α-quartz SiO2 [P3221], Al on Si's site next to a vacancy of O, net spin 0 μB at charge +1 and 1 μB at charge 0, in a metastable form at charge +1 / HISS (remark: it has rearranged away from the named sites; one charge is never the lowest (negative U); one vibration describes it poorly; such values missed their lab check) / Huang–Rhys factor in charge state +1, starting from the geometry of charge state 0 100 / energy of the effective phonon mode at charge +1, 1D configuration coordinate for the +1/0 transition 30 meV / Huang–Rhys factor in charge state 0, starting from the geometry of charge state +1 110 / energy of the effective phonon mode at charge 0, 1D configuration coordinate for the +1/0 transition 25 meV / PL FWHM (0 K, hole capture, initial charge 0) 0.66 eV
baddeleyite (ZrO₂), Mg atom occupying a Zr lattice site, net spin 0 μB at charge 0 and 1 μB at charge -1 / HISS (remark: a lower electronic state was found; one charge is never the lowest (negative U); one vibration describes it poorly; such values missed their lab check) / Huang–Rhys factor in charge state 0, starting from the geometry of charge state -1 37 / energy of the effective phonon mode at charge 0, 1D configuration coordinate for the 0/-1 transition 100 meV / energy of the effective phonon mode at charge -1, 1D configuration coordinate for the 0/-1 transition 39 meV
diamond cubic Si [Fd-3m], As on Si's site next to Te on Si's site, net spin 1 μB at charge +2 and 0 μB at charge +1 / HISS (remark: it has rearranged away from the named sites; the pair isn't bound at some charges; one vibration describes it poorly; such values missed their lab check) / Huang–Rhys factor in charge state +2, starting from the geometry of charge state +1 36 / energy of the effective phonon mode at charge +2, 1D configuration coordinate for the +2/+1 transition 13 meV / Huang–Rhys factor in charge state +1, starting from the geometry of charge state +2 22 / energy of the effective phonon mode at charge +1, 1D configuration coordinate for the +2/+1 transition 13 meV / 0 K emission peak width (FWHM) for capture of a CBM electron by the +2 charge state 0.08 eV